DFT results

Task: estimate the LAK result for a neutral Ti interstitial in TiMoC (space group P3m1) (27-atom cell).
Answer: electronic density of states near the Fermi level (within about 0.4 eV) 0.423 states/eV per atom